Relaxed structures from a DFT study of an adlayer of NH on Ir(100)

They can include metastable forms and reference structures, such as a clean host or a free molecule. Learned potentials proposed many of the starting structures, and made any amorphous part.

A slab (H16Ir80N16), relaxed in rev-vdW-DF2 with the first 48 atoms held:
112
Lattice="10.9144 0 0 0 10.9144 0 0 0 25" pbc="T T F"
Ir 0 0 6
Ir 2.729 0 6
Ir 5.457 0 6
Ir 8.186 0 6
Ir 0 2.729 6
Ir 2.729 2.729 6
Ir 5.457 2.729 6
Ir 8.186 2.729 6
Ir 0 5.457 6
Ir 2.729 5.457 6
Ir 5.457 5.457 6
Ir 8.186 5.457 6
Ir 0 8.186 6
Ir 2.729 8.186 6
Ir 5.457 8.186 6
Ir 8.186 8.186 6
Ir 1.364 1.364 7.929
Ir 4.093 1.364 7.929
Ir 6.822 1.364 7.929
Ir 9.55 1.364 7.929
Ir 1.364 4.093 7.929
Ir 4.093 4.093 7.929
Ir 6.822 4.093 7.929
Ir 9.55 4.093 7.929
Ir 1.364 6.822 7.929
Ir 4.093 6.822 7.929
Ir 6.822 6.822 7.929
Ir 9.55 6.822 7.929
Ir 1.364 9.55 7.929
Ir 4.093 9.55 7.929
Ir 6.822 9.55 7.929
Ir 9.55 9.55 7.929
Ir 0 0 9.859
Ir 2.729 0 9.859
Ir 5.457 0 9.859
Ir 8.186 0 9.859
Ir 0 2.729 9.859
Ir 2.729 2.729 9.859
Ir 5.457 2.729 9.859
Ir 8.186 2.729 9.859
Ir 0 5.457 9.859
Ir 2.729 5.457 9.859
Ir 5.457 5.457 9.859
Ir 8.186 5.457 9.859
Ir 0 8.186 9.859
Ir 2.729 8.186 9.859
Ir 5.457 8.186 9.859
Ir 8.186 8.186 9.859
Ir 1.364 4.089 11.716
Ir 4.093 4.089 11.716
Ir 6.821 4.089 11.716
Ir 9.55 4.089 11.716
Ir 1.364 9.546 11.716
Ir 4.093 9.546 11.716
Ir 6.821 9.546 11.716
Ir 9.55 9.546 11.716
Ir 1.364 1.345 11.822
Ir 4.092 1.345 11.822
Ir 6.821 1.345 11.822
Ir 9.55 1.345 11.822
Ir 1.364 6.802 11.822
Ir 4.092 6.802 11.822
Ir 6.821 6.802 11.822
Ir 9.549 6.802 11.822
Ir -0.001 5.409 13.846
Ir 2.729 5.409 13.846
Ir 5.457 5.409 13.846
Ir 8.185 5.409 13.846
Ir -0.001 10.867 13.846
Ir 2.727 10.866 13.846
Ir 5.457 10.866 13.846
Ir 8.186 10.866 13.846
Ir 1.364 2.893 14.029
Ir 4.093 2.893 14.029
Ir 6.821 2.893 14.029
Ir 9.55 2.893 14.029
Ir 1.364 8.35 14.029
Ir 9.55 8.35 14.029
Ir 4.092 8.351 14.03
Ir 6.821 8.35 14.029
N 0 1.712 14.874
N 2.728 1.711 14.873
N 5.457 1.711 14.873
N 8.185 1.712 14.873
N 0 7.168 14.873
N 2.728 7.169 14.874
N 5.457 7.169 14.873
N 8.185 7.169 14.873
N 1.364 4.619 15.1
N 4.092 4.619 15.1
N 6.821 4.619 15.1
N 9.549 4.619 15.1
N 1.363 10.076 15.1
N 4.092 10.076 15.1
N 6.821 10.076 15.1
N 9.55 10.076 15.1
H -0.001 1.64 15.905
H 2.728 1.639 15.904
H 5.456 1.639 15.904
H 8.185 1.639 15.904
H -0.001 7.096 15.904
H 2.727 7.096 15.905
H 5.457 7.097 15.904
H 8.185 7.097 15.904
H 1.363 4.849 16.11
H 4.092 4.849 16.11
H 6.821 4.849 16.11
H 9.549 4.849 16.11
H 1.362 10.307 16.11
H 4.091 10.307 16.11
H 6.821 10.307 16.11
H 9.549 10.306 16.111

A slab (H16Ir80N16), relaxed in rev-vdW-DF2 with the first 48 atoms held:
112
Lattice="10.9144 0 0 0 10.9144 0 0 0 25" pbc="T T F"
Ir 0 0 6
Ir 2.729 0 6
Ir 5.457 0 6
Ir 8.186 0 6
Ir 0 2.729 6
Ir 2.729 2.729 6
Ir 5.457 2.729 6
Ir 8.186 2.729 6
Ir 0 5.457 6
Ir 2.729 5.457 6
Ir 5.457 5.457 6
Ir 8.186 5.457 6
Ir 0 8.186 6
Ir 2.729 8.186 6
Ir 5.457 8.186 6
Ir 8.186 8.186 6
Ir 1.364 1.364 7.929
Ir 4.093 1.364 7.929
Ir 6.822 1.364 7.929
Ir 9.55 1.364 7.929
Ir 1.364 4.093 7.929
Ir 4.093 4.093 7.929
Ir 6.822 4.093 7.929
Ir 9.55 4.093 7.929
Ir 1.364 6.822 7.929
Ir 4.093 6.822 7.929
Ir 6.822 6.822 7.929
Ir 9.55 6.822 7.929
Ir 1.364 9.55 7.929
Ir 4.093 9.55 7.929
Ir 6.822 9.55 7.929
Ir 9.55 9.55 7.929
Ir 0 0 9.859
Ir 2.729 0 9.859
Ir 5.457 0 9.859
Ir 8.186 0 9.859
Ir 0 2.729 9.859
Ir 2.729 2.729 9.859
Ir 5.457 2.729 9.859
Ir 8.186 2.729 9.859
Ir 0 5.457 9.859
Ir 2.729 5.457 9.859
Ir 5.457 5.457 9.859
Ir 8.186 5.457 9.859
Ir 0 8.186 9.859
Ir 2.729 8.186 9.859
Ir 5.457 8.186 9.859
Ir 8.186 8.186 9.859
Ir 1.361 1.364 11.796
Ir 4.09 1.364 11.796
Ir 6.818 1.364 11.796
Ir 9.547 1.364 11.796
Ir 1.361 4.093 11.796
Ir 4.09 4.093 11.796
Ir 6.818 4.093 11.796
Ir 9.547 4.093 11.796
Ir 1.361 6.822 11.796
Ir 4.09 6.822 11.796
Ir 6.818 6.822 11.796
Ir 9.547 6.822 11.796
Ir 1.361 9.55 11.796
Ir 4.09 9.55 11.796
Ir 6.819 9.55 11.796
Ir 9.547 9.55 11.796
Ir 2.688 0.001 13.771
Ir 5.417 0.001 13.771
Ir 8.145 -0.001 13.772
Ir 2.688 2.729 13.772
Ir 5.416 2.727 13.772
Ir 8.145 2.729 13.771
Ir 10.873 2.729 13.771
Ir 2.688 5.458 13.771
Ir 5.416 5.458 13.772
Ir 8.145 5.457 13.772
Ir 10.873 5.456 13.771
Ir 2.688 8.185 13.771
Ir 5.417 8.185 13.772
Ir 8.145 8.186 13.772
Ir 10.874 8.187 13.772
Ir 10.874 10.913 13.772
N 2.643 1.364 15.187
N 5.372 1.364 15.188
N 8.1 1.364 15.185
N 10.829 1.364 15.184
N 2.644 4.093 15.185
N 5.372 4.093 15.185
N 8.101 4.093 15.187
N 10.829 4.093 15.187
N 2.643 6.822 15.187
N 5.372 6.822 15.188
N 8.1 6.822 15.185
N 10.829 6.822 15.184
N 2.643 9.55 15.185
N 5.371 9.55 15.185
N 8.099 9.55 15.187
N 10.829 9.55 15.189
H 1.766 1.364 15.766
H 4.494 1.364 15.767
H 7.224 1.364 15.767
H 9.953 1.363 15.766
H 1.768 4.093 15.766
H 4.497 4.093 15.766
H 7.225 4.093 15.767
H 9.953 4.093 15.768
H 1.767 6.822 15.767
H 4.495 6.822 15.767
H 7.224 6.822 15.767
H 9.954 6.822 15.767
H 1.766 9.55 15.766
H 4.495 9.55 15.765
H 7.222 9.55 15.766
H 9.951 9.55 15.766

A slab (H16Ir80N16), relaxed in rev-vdW-DF2 with the first 48 atoms held:
112
Lattice="10.9144 0 0 0 10.9144 0 0 0 25" pbc="T T F"
Ir 0 0 6
Ir 2.729 0 6
Ir 5.457 0 6
Ir 8.186 0 6
Ir 0 2.729 6
Ir 2.729 2.729 6
Ir 5.457 2.729 6
Ir 8.186 2.729 6
Ir 0 5.457 6
Ir 2.729 5.457 6
Ir 5.457 5.457 6
Ir 8.186 5.457 6
Ir 0 8.186 6
Ir 2.729 8.186 6
Ir 5.457 8.186 6
Ir 8.186 8.186 6
Ir 1.364 1.364 7.929
Ir 4.093 1.364 7.929
Ir 6.822 1.364 7.929
Ir 9.55 1.364 7.929
Ir 1.364 4.093 7.929
Ir 4.093 4.093 7.929
Ir 6.822 4.093 7.929
Ir 9.55 4.093 7.929
Ir 1.364 6.822 7.929
Ir 4.093 6.822 7.929
Ir 6.822 6.822 7.929
Ir 9.55 6.822 7.929
Ir 1.364 9.55 7.929
Ir 4.093 9.55 7.929
Ir 6.822 9.55 7.929
Ir 9.55 9.55 7.929
Ir 0 0 9.859
Ir 2.729 0 9.859
Ir 5.457 0 9.859
Ir 8.186 0 9.859
Ir 0 2.729 9.859
Ir 2.729 2.729 9.859
Ir 5.457 2.729 9.859
Ir 8.186 2.729 9.859
Ir 0 5.457 9.859
Ir 2.729 5.457 9.859
Ir 5.457 5.457 9.859
Ir 8.186 5.457 9.859
Ir 0 8.186 9.859
Ir 2.729 8.186 9.859
Ir 5.457 8.186 9.859
Ir 8.186 8.186 9.859
Ir 1.368 4.096 11.733
Ir 4.11 4.074 11.713
Ir 6.822 4.094 11.719
Ir 9.559 4.102 11.719
Ir 9.533 9.531 11.713
Ir 1.36 9.553 11.733
Ir 4.083 9.56 11.719
Ir 6.82 9.552 11.719
Ir 4.092 1.342 11.833
Ir 1.378 1.361 11.837
Ir 6.814 1.355 11.819
Ir 9.544 1.365 11.806
Ir 1.349 6.819 11.836
Ir 4.098 6.823 11.806
Ir 6.827 6.812 11.819
Ir 9.55 6.799 11.834
Ir 2.75 5.423 13.632
Ir 10.89 10.88 13.633
Ir 8.161 5.398 13.813
Ir 5.478 10.855 13.813
Ir 5.443 5.413 13.869
Ir 8.196 10.87 13.869
Ir 6.796 2.897 14.042
Ir 9.531 2.906 14.037
Ir 0.125 5.359 13.965
Ir 4.107 8.364 14.037
Ir 6.842 8.354 14.042
Ir 2.6 10.816 13.966
Ir 4.051 2.893 14.054
Ir 1.366 2.972 14.066
Ir 9.587 8.35 14.054
Ir 1.358 8.429 14.066
N 0.011 1.683 14.771
N 2.712 7.14 14.771
N 2.679 1.719 14.928
N 5.429 1.702 14.86
N 8.174 1.721 14.889
N 0.045 7.176 14.928
N 5.464 7.178 14.889
N 8.209 7.159 14.86
N 3.991 4.651 15.047
N 9.648 10.108 15.047
N 6.807 4.621 15.111
N 9.53 4.649 15.073
N 4.109 10.106 15.073
N 6.831 10.079 15.111
N 1.149 4.401 15.538
N 1.575 9.858 15.538
H 0.05 1.508 15.789
H 2.673 6.965 15.789
H 5.423 1.609 15.889
H 8.177 1.652 15.918
H 5.46 7.109 15.918
H 8.214 7.066 15.889
H 2.649 1.69 15.959
H 3.832 4.882 16.041
H 0.074 7.147 15.959
H 9.806 10.339 16.041
H 6.818 4.843 16.122
H 9.472 4.869 16.082
H 4.167 10.326 16.082
H 6.82 10.3 16.122
H 0.4 4.083 16.19
H 2.324 9.54 16.19

A slab (H17Ir80N17), relaxed in rev-vdW-DF2 with the first 48 atoms held:
114
Lattice="10.9144 0 0 0 10.9144 0 0 0 25" pbc="T T F"
Ir 0 0 6
Ir 2.729 0 6
Ir 5.457 0 6
Ir 8.186 0 6
Ir 0 2.729 6
Ir 2.729 2.729 6
Ir 5.457 2.729 6
Ir 8.186 2.729 6
Ir 0 5.457 6
Ir 2.729 5.457 6
Ir 5.457 5.457 6
Ir 8.186 5.457 6
Ir 0 8.186 6
Ir 2.729 8.186 6
Ir 5.457 8.186 6
Ir 8.186 8.186 6
Ir 1.364 1.364 7.929
Ir 4.093 1.364 7.929
Ir 6.822 1.364 7.929
Ir 9.55 1.364 7.929
Ir 1.364 4.093 7.929
Ir 4.093 4.093 7.929
Ir 6.822 4.093 7.929
Ir 9.55 4.093 7.929
Ir 1.364 6.822 7.929
Ir 4.093 6.822 7.929
Ir 6.822 6.822 7.929
Ir 9.55 6.822 7.929
Ir 1.364 9.55 7.929
Ir 4.093 9.55 7.929
Ir 6.822 9.55 7.929
Ir 9.55 9.55 7.929
Ir 0 0 9.859
Ir 2.729 0 9.859
Ir 5.457 0 9.859
Ir 8.186 0 9.859
Ir 0 2.729 9.859
Ir 2.729 2.729 9.859
Ir 5.457 2.729 9.859
Ir 8.186 2.729 9.859
Ir 0 5.457 9.859
Ir 2.729 5.457 9.859
Ir 5.457 5.457 9.859
Ir 8.186 5.457 9.859
Ir 0 8.186 9.859
Ir 2.729 8.186 9.859
Ir 5.457 8.186 9.859
Ir 8.186 8.186 9.859
Ir 1.367 4.093 11.717
Ir 4.089 4.096 11.717
Ir 6.803 4.113 11.701
Ir 1.369 9.558 11.701
Ir 4.093 9.563 11.713
Ir 9.559 9.567 11.738
Ir 1.378 1.37 11.807
Ir 4.096 1.385 11.826
Ir 6.813 1.355 11.761
Ir 9.565 1.371 11.793
Ir 9.561 4.105 11.769
Ir 1.373 6.824 11.821
Ir 4.095 6.837 11.812
Ir 6.824 6.823 11.824
Ir 6.815 9.571 11.755
Ir 9.557 6.784 11.861
Ir 8.05 2.716 13.623
Ir 0.088 2.747 13.772
Ir 2.752 8.234 13.846
Ir 5.444 8.223 13.8
Ir 0.05 8.263 13.757
Ir 8.194 8.282 13.758
Ir 2.758 2.761 13.873
Ir 5.427 2.766 13.886
Ir 1.377 5.274 14.047
Ir 4.112 5.291 14.033
Ir 1.373 10.752 14.042
Ir 6.932 0.031 14.132
Ir 6.854 5.257 14.051
Ir 4.166 10.758 14.053
Ir 9.508 10.878 14.127
Ir 9.557 5.227 14.327
N 0.046 6.555 14.805
N 8.164 6.563 14.812
N 0.047 1.045 14.908
N 2.762 0.989 14.888
N 9.467 3.304 14.866
N 2.743 6.472 14.866
N 5.491 6.476 14.855
N 5.464 1.049 14.973
N 6.815 9.124 14.956
N 9.586 9.076 14.971
N 1.369 3.546 15.115
N 6.858 3.506 15.08
N 4.096 3.59 15.131
N 1.376 9.023 15.082
N 4.123 9.02 15.094
N 8.237 0.507 15.635
H 10.896 6.65 15.841
H 2.762 1.059 15.918
H 0.033 1.184 15.931
H 9.382 3.302 15.911
H 2.737 6.541 15.896
H 5.514 6.551 15.884
H 8.234 6.597 15.855
H 5.474 1.145 16.001
H 9.568 8.897 15.989
H 6.851 8.968 15.978
H 7.03 3.224 16.059
H 1.297 3.298 16.117
H 4.11 3.379 16.144
H 1.326 8.779 16.086
H 4.139 8.786 16.102
H 8.215 10.609 16.291
N 9.482 5.185 16.435
H 10.453 4.948 16.731

A slab (H17Ir80N17), relaxed in rev-vdW-DF2 with the first 48 atoms held:
114
Lattice="10.9144 0 0 0 10.9144 0 0 0 25" pbc="T T F"
Ir 0 0 6
Ir 2.729 0 6
Ir 5.457 0 6
Ir 8.186 0 6
Ir 0 2.729 6
Ir 2.729 2.729 6
Ir 5.457 2.729 6
Ir 8.186 2.729 6
Ir 0 5.457 6
Ir 2.729 5.457 6
Ir 5.457 5.457 6
Ir 8.186 5.457 6
Ir 0 8.186 6
Ir 2.729 8.186 6
Ir 5.457 8.186 6
Ir 8.186 8.186 6
Ir 1.364 1.364 7.929
Ir 4.093 1.364 7.929
Ir 6.822 1.364 7.929
Ir 9.55 1.364 7.929
Ir 1.364 4.093 7.929
Ir 4.093 4.093 7.929
Ir 6.822 4.093 7.929
Ir 9.55 4.093 7.929
Ir 1.364 6.822 7.929
Ir 4.093 6.822 7.929
Ir 6.822 6.822 7.929
Ir 9.55 6.822 7.929
Ir 1.364 9.55 7.929
Ir 4.093 9.55 7.929
Ir 6.822 9.55 7.929
Ir 9.55 9.55 7.929
Ir 0 0 9.859
Ir 2.729 0 9.859
Ir 5.457 0 9.859
Ir 8.186 0 9.859
Ir 0 2.729 9.859
Ir 2.729 2.729 9.859
Ir 5.457 2.729 9.859
Ir 8.186 2.729 9.859
Ir 0 5.457 9.859
Ir 2.729 5.457 9.859
Ir 5.457 5.457 9.859
Ir 8.186 5.457 9.859
Ir 0 8.186 9.859
Ir 2.729 8.186 9.859
Ir 5.457 8.186 9.859
Ir 8.186 8.186 9.859
Ir 1.361 4.092 11.708
Ir 4.093 4.092 11.701
Ir 6.825 4.092 11.708
Ir 9.55 4.089 11.715
Ir 1.366 9.547 11.716
Ir 6.82 9.547 11.715
Ir 9.55 9.548 11.715
Ir 4.093 1.349 11.805
Ir 9.55 1.344 11.823
Ir 1.358 1.355 11.805
Ir 6.828 1.355 11.805
Ir 1.363 6.818 11.832
Ir 6.823 6.819 11.831
Ir 9.55 6.805 11.82
Ir 4.093 9.526 11.764
Ir 4.093 6.85 11.852
Ir 2.729 5.373 13.781
Ir 5.457 5.373 13.78
Ir 8.191 5.403 13.838
Ir 10.909 5.403 13.838
Ir 2.702 10.838 13.771
Ir 5.484 10.837 13.771
Ir 10.902 10.875 13.85
Ir 8.198 10.875 13.85
Ir 1.362 2.884 14.022
Ir 4.093 2.881 14.008
Ir 6.825 2.884 14.022
Ir 9.55 2.892 14.034
Ir 9.551 8.35 14.028
Ir 1.349 8.366 14.052
Ir 6.838 8.367 14.05
Ir 4.093 8.467 14.417
N 2.729 1.694 14.83
N 5.458 1.693 14.829
N 2.688 7.1 14.805
N 5.499 7.1 14.804
N 0 1.716 14.885
N 8.186 1.716 14.885
N 8.192 7.161 14.871
N 10.909 7.161 14.871
N 1.372 4.614 15.077
N 4.093 4.62 15.07
N 6.814 4.615 15.077
N 9.55 4.618 15.1
N 1.364 10.105 15.102
N 6.823 10.104 15.102
N 9.55 10.07 15.108
N 4.093 10.327 15.069
H 2.686 6.955 15.829
H 5.505 6.955 15.828
H 0.006 1.645 15.915
H 2.768 1.564 15.852
H 5.42 1.563 15.852
H 8.179 1.646 15.915
H 8.197 7.089 15.901
H 10.904 7.089 15.902
H 9.55 4.848 16.11
H 1.405 4.854 16.083
H 4.094 4.897 16.066
H 6.78 4.855 16.083
H 9.551 10.296 16.119
H 1.442 10.379 16.096
H 6.745 10.377 16.097
N 4.093 8.276 16.595
H 3.296 8.865 16.881
H 4.889 8.864 16.882

A slab (H17Ir80N17), relaxed in rev-vdW-DF2 with the first 48 atoms held:
114
Lattice="10.9144 0 0 0 10.9144 0 0 0 25" pbc="T T F"
Ir 0 0 6
Ir 2.729 0 6
Ir 5.457 0 6
Ir 8.186 0 6
Ir 0 2.729 6
Ir 2.729 2.729 6
Ir 5.457 2.729 6
Ir 8.186 2.729 6
Ir 0 5.457 6
Ir 2.729 5.457 6
Ir 5.457 5.457 6
Ir 8.186 5.457 6
Ir 0 8.186 6
Ir 2.729 8.186 6
Ir 5.457 8.186 6
Ir 8.186 8.186 6
Ir 1.364 1.364 7.929
Ir 4.093 1.364 7.929
Ir 6.822 1.364 7.929
Ir 9.55 1.364 7.929
Ir 1.364 4.093 7.929
Ir 4.093 4.093 7.929
Ir 6.822 4.093 7.929
Ir 9.55 4.093 7.929
Ir 1.364 6.822 7.929
Ir 4.093 6.822 7.929
Ir 6.822 6.822 7.929
Ir 9.55 6.822 7.929
Ir 1.364 9.55 7.929
Ir 4.093 9.55 7.929
Ir 6.822 9.55 7.929
Ir 9.55 9.55 7.929
Ir 0 0 9.859
Ir 2.729 0 9.859
Ir 5.457 0 9.859
Ir 8.186 0 9.859
Ir 0 2.729 9.859
Ir 2.729 2.729 9.859
Ir 5.457 2.729 9.859
Ir 8.186 2.729 9.859
Ir 0 5.457 9.859
Ir 2.729 5.457 9.859
Ir 5.457 5.457 9.859
Ir 8.186 5.457 9.859
Ir 0 8.186 9.859
Ir 2.729 8.186 9.859
Ir 5.457 8.186 9.859
Ir 8.186 8.186 9.859
Ir 9.56 1.352 11.716
Ir 9.556 4.106 11.72
Ir 4.119 6.816 11.743
Ir 9.568 9.564 11.706
Ir 1.363 1.361 11.798
Ir 4.124 1.355 11.774
Ir 6.829 1.358 11.775
Ir 1.355 4.089 11.811
Ir 4.123 4.085 11.752
Ir 6.821 4.091 11.77
Ir 1.324 6.819 11.848
Ir 6.824 6.814 11.778
Ir 9.561 6.811 11.77
Ir 1.361 9.544 11.801
Ir 4.122 9.563 11.762
Ir 6.816 9.559 11.765
Ir 8.175 8.297 13.632
Ir 8.209 2.706 13.706
Ir 2.789 5.435 13.72
Ir 2.77 2.71 13.789
Ir 8.171 5.393 13.811
Ir 2.819 8.181 13.757
Ir 2.708 10.908 13.763
Ir 8.197 0.018 13.89
Ir 10.729 1.36 14.057
Ir 5.487 3.995 14.149
Ir 10.721 4.077 14.062
Ir 5.513 9.456 14.149
Ir 10.724 9.531 14.058
Ir 5.508 1.388 14.154
Ir 5.469 6.846 14.15
Ir 10.695 6.807 14.328
N 1.111 5.398 14.798
N 1.106 8.211 14.817
N 3.667 1.317 14.929
N 1.033 2.718 14.872
N 3.664 4.092 14.94
N 3.645 6.781 14.943
N 8.788 6.907 14.899
N 3.674 9.579 14.927
N 1.01 10.901 14.882
N 6.528 5.425 15.019
N 8.975 1.416 15.075
N 8.944 4.034 15.063
N 8.974 9.517 15.068
N 6.536 10.882 15.055
N 5.965 2.696 15.657
N 5.952 8.144 15.652
H 1.192 5.486 15.841
H 1.111 2.726 15.902
H 8.743 6.995 15.936
H 1.151 8.146 15.858
H 3.514 9.547 15.948
H 1.09 10.885 15.912
H 3.523 1.328 15.954
H 8.628 3.979 16.044
H 3.502 4.112 15.961
H 6.691 5.431 16.038
H 3.463 6.789 15.961
H 8.689 1.501 16.064
H 8.708 9.37 16.054
H 6.67 10.875 16.078
H 5.143 2.692 16.302
H 5.128 8.159 16.293
N 10.713 6.832 16.436
H 10.341 5.897 16.713
